Computed values

Task: estimate the LAK with a full core hole on r2SCAN geometries result for an O atom (neighbours Ga at 1.89 Å (which has 4 O), Ga at 1.97 Å (4 O), In at 2.20 Å (5 O); 1.97 Å from the defect) at an O vacancy (charge +2; the missing O was bonded to 1 In and 2 Ga; nearest metals Ga at 2.0 Å, In at 2.0 Å, Ga at 3.0 Å, Ga at 3.1 Å and Ga at 3.5 Å) in amorphous In-Ga-Zn-O (In:Ga:Zn = 2:3:1) (broadening = 1 eV, energy calibrated to expt. ZnO peak) (remark: such values missed their lab check; a learned potential made the glass).
Answer: O K-edge onset energy (σ = 0.25 Mb) 531.79 eV, O K-edge XAS intensity-weighted average energy (IWAE, 528–548 eV) 538.42 eV, O K-edge XAS peak position (1st of 4 peaks) 533.0 eV, O K-edge NEXAFS peak energy (2nd peak out of 4) 536.7 eV, energy of the 3rd of 4 peaks in the O K-edge XAS spectrum 539.9 eV and energy of the 4th of 4 peaks in the oxygen K-edge X-ray absorption spectrum 543.8 eV

Q: What does r2SCAN+rVV10 give for the etch step (*O)3SiF + HF(g) → (*O)2SiF2 + *OH (HF breaking the Si-O back bond; once the site has reacted with 1 HF) on bare siloxane-reconstructed α-quartz SiO2(0001) (1.44 nm² surface cell)?
A: The change in outward dipole moment per cell from the initial surface to the transition state is 0.04 e Å and the change in outward dipole moment per cell from the initial surface to the adsorbed products is 0.04 e Å.

Task: estimate the PBE0-D3(BJ)//ωB97X-D3(BJ) result for the gas-phase dissociative electron attachment e⁻ + GeH3(hmds) → GeH2(hmds)⁻ + H (hmds: bis(trimethylsilyl)amido) (remark: not checked against measurements).
Answer: thermochemical threshold at 0 K 1.47 eV

Q: What does HSE06 give for a Be-for-Hf substitution in monoclinic HfO2 (No. 14) (charge -1, spin 1/2, about C1 symmetry, nucleus: O with 3 Hf at 2.09 to 2.18 Å and 1 O at 2.19 Å, 2.19 Å from the atom with the most spin) (remark: this charge is never the stable one)?
A: The p-orbital spin population in the atom's PAW sphere is 0.265 electrons.

Task: estimate the PBEsol ΔSCF on r2SCAN geometries result for a pair made of a C-for-Si substitution and a Ti-for-Si substitution in beta-Si3N4 (No. 176) (charge -2, atom: N with 1 C at 1.41 Å, 1 Si at 1.69 Å and 1 Ti at 1.92 Å, 1.4 Å from the defect) (remark: such values missed their lab check; the ground state's spin is unsure).
Answer: N 1s XPS chemical shift vs. the equivalent site in the defect-free crystal -1.40 eV and N 1s core-level binding energy shift relative to the average over N sites in the perfect crystal -1.31 eV

Task: estimate the dielectric-dependent r2SCAN hybrid on r2SCAN geometries result for Be on Si's site at the 30° Shockley partial in Si (No. 227) (Burgers vector 1/6⟨112⟩, line along ⟨110⟩, glide plane (111), core structure: glide set, with its core atoms paired along the line, one defect per 15.4 Å of line) (remark: the same calculation in r2SCAN missed its lab check).
Answer: E_b to the dislocation (E_b > 0 attractive), E_F at midgap, q_core = -1, q_bulk = -2 0.45 eV

Q: What does r2SCAN+rVV10 give for a single Ir adatom at a B step (with a triangular microfacet) of Re(0001) (remark: this method missed its lab check on barriers)?
A: The activation energy for adatom hopping on the upper terrace is 0.636 eV, the diffusion barrier for hopping along the lower step edge is 0.798 eV, the step-descent barrier by hopping, from the upper step edge is 0.506 eV, the E_ES (hopping), descent saddle relative to terrace saddle is -0.027 eV, the step-descent barrier by exchange, from the upper step edge is 0.526 eV and the E_ES (exchange), descent saddle relative to terrace saddle is -0.007 eV.

Q: What does LAK on r2SCAN geometries give for a Ga atom (bonded to 4 O; 3.51 Å from the defect) at interstitial H (charge +1; as a hydroxyl; nearest metals Ga at 2.3 Å, In at 2.7 Å, Ga at 3.1 Å, In at 3.3 Å and Ga at 3.3 Å) in a-InGaO (In:Ga = 1:2) (remark: such values missed their lab check; a learned potential made the glass)?
A: The C_Q(⁷¹Ga) is -11.3 MHz.

Task: estimate the r2SCAN result for a pair made of a Be-for-Ga substitution and a P-for-N substitution in GaN (gallium nitride) (defect charge of -1) (remark: such values missed their lab check, which had only other elements).
Answer: initial-state chemical shift of the Ga 2p binding energy with respect to the defect-free host, averaged over 3 atoms located 2.8 Å from the center of the defect -0.39 eV, Ga 2p binding energy shift relative to defect-free bulk in the initial-state approximation (single atom 3.0 Å from the defect centre) -0.32 eV, initial-state chemical shift of the Ga 2p binding energy with respect to the defect-free host, averaged over 3 atoms located 3.2 Å from the center of the defect -0.38 eV, initial-state chemical shift of the Ga 2p binding energy with respect to the defect-free host, averaged over 2 atoms located 3.6 Å from the center of the defect -0.46 eV and initial-state chemical shift of the Ga 2p binding energy with respect to the defect-free host, averaged over 2 atoms located 3.8 Å from the center of the defect -0.47 eV

Task: estimate the r2SCAN result for a Zn atom (bonded to 4 O and 1 H; to 4 O without the defect; 1.86 Å from the defect) at interstitial H (charge -1; as H on metal; nearest metals Zn at 1.7 Å, Zn at 1.8 Å, Zn at 1.9 Å, Ga at 3.5 Å and In at 3.5 Å) in amorphous In-Ga-Zn-O (In:Ga:Zn = 2:1:3) (remark: such values missed their lab check; a learned potential made the glass; usually not the lowest form at this charge; includes a lasting rearrangement of the glass).
Answer: ⁶⁷Zn C_Q 22.5 MHz and electric-field-gradient (EFG) asymmetry η 0.44

Task: estimate the r2SCAN+rVV10 result for the reaction O-H* + Ga(NMe2)3 → O-Ga(NMe2)2* + HNMe2 (first ligand exchange) on hydroxylated bixbyite In2O3(111), with 3.4 bridging OH per nm² (1.78 nm² cell) (remark: the path is probably at a poor site).
Answer: zero-point vibrational energy (ZPVE) correction to the reaction energy between separated reactants and separated products 0.04 eV

Task: estimate the spin-polarized r2SCAN+rVV10 on geometries relaxed without spin result for a zero-bias junction of FE Hf0.5Zr0.5O2(001) (Pca2_1) with Ti-terminated TiN(111) on both sides (8 cation planes thick, ordered alloy, rock-salt TiN strained to fit the film, abrupt single-domain model, polarization counted from cubic fluorite, with 1/2 O removed and 1/2 N added for each outermost cation at its top interface, polarized away from the top interface) (remark: the same calculation in HSE06 missed its lab check; the film became distorted at an interface).
Answer: φ_Bn at the interface where P points from the electrode into the film 1.11 eV, n-type SBH (polarization into the interface) 0.39 eV, depth of the valence-band maximum below the electrode Fermi level (P away from the interface) 3.47 eV and hole barrier Φ_h at the interface with positive bound polarization charge 4.19 eV

Q: What does harmonic transition-state theory on optB88-vdW//rev-vdW-DF2 give for the reaction Ru(CH3CH)Cp(CO)2* → RuCp(CO)2* + CH3CH* on Ru(10-11) (remark: the same calculation in rev-vdW-DF2 missed its lab check on barriers; an adsorbate's ring lies on the surface, and has nearly left its metal; a lower path, on which other bonds change too, may exist)?
A: The 200 °C forward rate constant, log10(k/s⁻¹) is 11.2, the 300 °C forward rate constant, log10(k/s⁻¹) is 11.6 and the 400 °C forward rate constant, log10(k/s⁻¹) is 11.8.

Q: What does transition-state theory on RPBE with PBEsol's prefactor give for a single Co adatom on Cu(111) with Co in a quarter of its top layer (remark: not checked against measurements; the added element's arrangement is assumed; the prefactor is assumed, and may be tenfold off)?
A: The per-path rate constant for adatom exchange with a surface atom at 25 °C is 8e-08 s⁻¹, the per-path rate constant for adatom exchange with a surface atom at 100 °C is 0.00064 s⁻¹, the per-path rate constant for adatom exchange with a surface atom at 250 °C is 18 s⁻¹ and the per-path rate constant for adatom exchange with a surface atom at 400 °C is 5300 s⁻¹.

Task: estimate the PBEsol ΔSCF on r2SCAN geometries result for an added O atom (bonded to 5 Ti at 2.07 to 2.31 Å; in the electrode's outer plane) at O on N's site (in the electrode's outer plane) in a stack of monoclinic ZrO2(010) sandwiched between TiN(001) electrodes with an excess of 5.5 O atoms/nm² (remark: atoms' shifts narrowly missed their lab check; one small model of the interface; the oxide's binding energies are probably too high).
Answer: O 1s BE (vs. E_F, calibrated to one measured line) 530.61 eV

Q: What does RPBE give for Al diffusion along the coincidence interface of Cu(001) with TiN(001) (13:9 heterointerface supercell, azimuthal angle 33.7°, misfit strain of 1.5% and 1.5% accommodated in TiN) (remark: the same calculation in r2SCAN missed its lab check; an idealized interface)?
A: The segregation energy relative to the most stable site in bulk Cu (negative = favourable) is -0.16 eV.

Task: estimate the RPBE result for Na at the Σ5 (210)[001] symmetric tilt grain boundary in bcc Mo (one solute atom per 0.89 nm²) (remark: the same calculation in r2SCAN missed its lab check).
Answer: minimum segregation energy over all sites, relative to a substitutional site in bulk Mo (negative if bound) -1.01 eV

Q: What does binary-encounter-Bethe (BEB) theory on Hartree-Fock orbitals with an ωB97M-V threshold give for gaseous MgCpPh (name: (cyclopentadienyl)(phenyl)magnesium) (remark: not checked against measurements)?
A: The electron kinetic energy at the ionisation cross-section peak (E_peak) is 70 eV.

Q: What does r2SCAN give for an O atom (bonded to 2 In and 1 Ga; 2.48 Å from the defect) at interstitial H (charge +1; as a hydroxyl; nearest metals Ga at 2.5 Å, In at 2.6 Å, In at 2.8 Å, In at 3.1 Å and In at 3.3 Å) in amorphous In-Ga-Zn oxide (In:Ga:Zn = 3:2:1) (remark: such values missed their lab check; a learned potential made the glass)?
A: The ¹⁷O quadrupolar coupling constant C_Q is 5.27 MHz and the electric-field-gradient (EFG) asymmetry η is 0.02.

Task: estimate the transition-state theory on PBEsol result for a single Zr adatom at a close-packed step of V(110) (remark: the same calculation in r2SCAN+rVV10 missed its lab check on barriers).
Answer: k_edge per path for hopping along the step foot (T = 25 °C) 7.3e+08 s⁻¹, k_edge per path for hopping along the step foot (T = 100 °C) 3.6e+09 s⁻¹, k_edge per path for hopping along the step foot (T = 250 °C) 2.3e+10 s⁻¹ and k_edge per path for hopping along the step foot (T = 400 °C) 6.2e+10 s⁻¹

Q: What does rev-vdW-DF2 give for CoCl(ads) on (Al,Co)-terminated CoAl(110) with CH3(ads) already present at 6.6 nm⁻² (surface cell area 0.91 nm²) (remark: this method missed its lab check on clean surfaces; the program warned about an electronic state)?
A: The change in E_ads with respect to the pristine surface (positive = less strongly bound) is 0.58 eV.

Task: estimate the RPBE-D3//r2SCAN+rVV10 result for pyridine adsorbed on bare zinc-blende ZnS(110) (non-dissociative adsorption, θ = 0.82 nm⁻²) (remark: the same calculation in r2SCAN+rVV10 missed its lab check).
Answer: adsorption energy, defined as E(adsorbate/surface) − E(surface) − E(free adsorbate) -1.10 eV

Task: estimate the HSE06-D3(BJ)//r2SCAN+rVV10 with a ωB97M-V cluster correction result for the reaction CH3* + H* → CH2* + H2(g) (elimination from an adsorbed fragment; the group's H leaves with the other site's H) at two neighbouring atoms of a step's edge (C-CH3 and C-H) on bilayer-stepped 4H-SiC(0001), otherwise H-saturated (2.62 nm² surface cell) (remark: not checked against measurements; a lower path may exist; the saddle may be that of another motion).
Answer: barrier height 4.53 eV and reverse barrier from the adsorbed products 0.52 eV

Task: estimate the LAK on r2SCAN geometries result for an In atom (bonded to 5 O; 3.83 Å from the defect) at an O vacancy holding one H (charge +1; as H on metal; the missing O was bonded to 3 In; nearest metals In at 1.7 Å, In at 2.0 Å, In at 3.3 Å, Zn at 3.5 Å and In at 3.6 Å) in a-InZnO (In:Zn = 2:1) (remark: such values missed their lab check, which had only other elements; a learned potential made the glass; includes a lasting rearrangement of the glass).
Answer: C_Q (e²qQ/h) of ¹¹⁵In -68 MHz